Within r2SCAN+U, sodium cobalt oxide (space group Pna2₁) is found to have a maximum atomic magnetic moment μ_max of 2.75 Bohr magnetons, a magnetic polarization J of 0.00 T and an E(lowest non-FM order) − E(FM) of -187.5 meV per magnetic atom.
Within r²SCAN, iron trigallide (space group P4₂/mnm) is found to have an electronic contribution to the dielectric constant from r2SCAN of 22.19.
Within Boltzmann equation in r2SCAN, Hf₂YbBaO₆ (space group Pmn2₁) (temperature: 300) is found to have a directionally averaged lattice contribution to the thermal conductivity at 300 K (DFT, r2SCAN) of 3.82 W m-1 K-1, a minimum principal component of κph(300 K) from the BTE at the r²SCAN level of 3.66 W m-1 K-1, a ratio of maximum to minimum directional lattice thermal conductivity at 300 K from the Boltzmann transport equation with the r2SCAN functional of 1.09, a mean phonon Γ/ω (r2SCAN, 300 K) of 3.2 % and a relative coherence contribution to the lattice thermal conductivity at 300 K (BTE, r2SCAN) of 12.30 %.
MnCu₂Ge (space group I4/mmm) was studied in r²SCAN, where its formation energy per atom equals 0.0 eV per atom.
Within r²SCAN, CoFeB (space group Fmmm) is found to have a K0 of 263 GPa.
Zn₄PtNi₃ (space group P4/mmm) was studied in r²SCAN, where its G-modulus equals 69 GPa and its tensile modulus equals 184 GPa.
Cu₃TaPo₄ (space group P4̄3m) (temperature: 900, carriers: electrons, doping: 19) was studied in AMSET, without screening, in r2SCAN with spin-orbit coupling, where its AMSET-calculated electron mobility μe at 900 K equals 15 cm2/V·s, its AMSET-predicted Seebeck coefficient α at 900 K for 10¹⁹ cm⁻³ electron doping equals -549 uV/K and its peak n-type thermoelectric power factor S²σ at 900 K from AMSET equals 30.4 μW/(cm K²).
Within r²SCAN, VTc (space group Pm-3m) is found to have a density of 9.10 g cm⁻³, a formation energy ΔEcp relative to the most competing phases of -96 meV/atom, a cohesion energy of 5.92 eV per atom and a DOS at EF of 0.32 per eV per atom.
Nb₃ZnMgLiN₆ (space group C2) was studied in r²SCAN, where its magnetic moment equals 0.0 μB/atom.
Within r²SCAN, the (211) facet of pyrochlore gadolinium stannate (remark: may be polar) is found to have a γ_surf of 1.9 J/m^2.
Within r²SCAN, Rb₂Mo₃O₁₂Se (space group R3m) is found to have a formation energy per atom of -1.8 eV per atom.
Within r2SCAN, of the electrons alone, at long wavelengths, CaNaBr₃Cl₂ (space group Pnma) is found to have a real part of the refractive index of 1.992 and a birefringence magnitude of 1.123.